DFT results

Zr3AgN [Pm-3m, no. 221] / r2SCAN / mean Bader basin volume (Zr) 16.1 Å³ / mean Bader basin volume (Ag) 28.4 Å³ / mean Bader basin volume (N) 12.4 Å³